Calculated properties

At the GGA-PBEsol level, BeSe (F-43m) (in tension along [110], other stresses relaxed) shows a true stress at 1% tensile strain of 1.33 GPa, a true stress at 2.5% tensile strain of 3.19 GPa, a true stress at 5% tensile strain of 5.93 GPa, a true stress at 7.5% tensile strain of 8.28 GPa, a true stress at 10% tensile strain of 10.3 GPa and a true stress at 12.5% tensile strain of 11.9 GPa.
According to RPBE, tetragonal tantalum trialuminide (No. 139) (D0₂₂ structure, uniaxial strain normal to (100), lateral dimensions fixed) (remark: past the first instability in r2SCAN) has a true stress at 18% tensile strain of 25.5 GPa, a true stress at 21% tensile strain of 26.4 GPa, a true stress at 24% tensile strain of 26.8 GPa, a true stress at 27% tensile strain of 26.7 GPa and a true stress at 30% tensile strain of 26.1 GPa.
According to GGA-PBEsol, an ordered alloy with Si on 1 of 8 Ti sites in TiN (Fm-3m) (neutral Ti7SiN8 cell of symmetry Fm-3m, in tension along [100], other stresses relaxed) has a true stress at 1% tensile strain of 5.41 GPa, a true stress at 2.5% tensile strain of 12.5 GPa, a true stress at 5% tensile strain of 21.8 GPa, a true stress at 7.5% tensile strain of 28.5 GPa, a true stress at 10% tensile strain of 32.6 GPa and a true stress at 11.2% tensile strain of 33.4 GPa.
At the RPBE level, an ordered alloy with Mo substituting for 1 of 16 W atoms in tungsten (No. 229) (W$_{15}$Mo (Pm-3m), neutral cell, [100] uniaxial tension with lateral and shear stresses relaxed) shows a true stress at 15% tensile strain of 27.4 GPa and a true stress at 17.5% tensile strain of 26.5 GPa.
According to RPBE, NbN (Fm-3m) (in tension along [210], other stresses relaxed) (remark: in r2SCAN the structure is unstable, or nearly so, even before it's strained) has a true stress at 1% tensile strain of 2.76 GPa, a true stress at 2.5% tensile strain of 7.09 GPa, a true stress at 5% tensile strain of 12.3 GPa, a true stress at 6.2% tensile strain of 14.1 GPa, a true stress at 6.6% tensile strain of 14.4 GPa and a true stress at 7% tensile strain of 14.3 GPa.
At the RPBE level, an ordered alloy with Ta substituting for 1 of 16 Cu atoms in copper (No. 225) (charge-neutral Cu$_{15}$Ta supercell (Im-3m) under uniaxial tensile stress along [110]) shows a true stress at 1% tensile strain of 1.02 GPa, a true stress at 2.5% tensile strain of 2.22 GPa, a true stress at 5% tensile strain of 3.35 GPa, a true stress at 6.2% tensile strain of 3.61 GPa, a true stress at 6.8% tensile strain of 3.60 GPa and a true stress at 7.5% tensile strain of 3.60 GPa.
According to r²SCAN, hexagonal tungsten carbide (No. 187) (structure type WC, uniaxial strain ⊥ (0001), laterally clamped) (remark: past the first instability in r2SCAN) has a true stress at 33% tensile strain of 109.5 GPa.
At the GGA-PBEsol level, ZrO2 (P42/nmc) (tetragonal structure, in tension along [110], other stresses relaxed) (remark: past the first instability in r2SCAN) shows a true stress at 35% tensile strain of 86.5 GPa, a true stress at 37.5% tensile strain of 89.1 GPa, a true stress at 40% tensile strain of 91.1 GPa, a true stress at 42.5% tensile strain of 92.4 GPa, a true stress at 45% tensile strain of 93.1 GPa and a true stress at 47.5% tensile strain of 93.2 GPa.
According to RPBE, hexagonal titanium diboride (No. 191) (AlB$_2$-type crystal, [0001] tensile test, cell otherwise free to relax) (remark: past the first instability in r2SCAN) has a true stress at 27.5% tensile strain of 56.9 GPa, a true stress at 30% tensile strain of 57.8 GPa, a true stress at 32.5% tensile strain of 58.1 GPa, a true stress at 35% tensile strain of 57.8 GPa, a true stress at 37.5% tensile strain of 57.0 GPa and a true stress at 40% tensile strain of 55.9 GPa.
At the GGA-PBEsol level, hexagonal hafnium (No. 194) (under uniaxial tension along [10-10], all other stress components relaxed) (remark: past the first instability in r2SCAN) shows a true stress at 7.5% tensile strain of 8.59 GPa, a true stress at 10% tensile strain of 9.49 GPa, a true stress at 12.5% tensile strain of 10.3 GPa, a true stress at 15% tensile strain of 11.3 GPa, a true stress at 17.5% tensile strain of 12.1 GPa and a true stress at 20% tensile strain of 12.6 GPa.
At the GGA-PBEsol level, cubic vanadium mononitride (No. 225) (under uniaxial tension along [111], all other stress components relaxed) (remark: in r2SCAN the structure is unstable, or nearly so, even before it's strained) shows a true stress at 15% tensile strain of 40.4 GPa, a true stress at 17.5% tensile strain of 48.3 GPa, a true stress at 20% tensile strain of 56.6 GPa, a true stress at 22.5% tensile strain of 64.8 GPa, a true stress at 25% tensile strain of 72.4 GPa and a true stress at 27.5% tensile strain of 79.3 GPa.